{"compound": "ScIn3O6", "space_group": "R3", "method": "mBJ", "calculated min. direct gap [eV]": 4.127}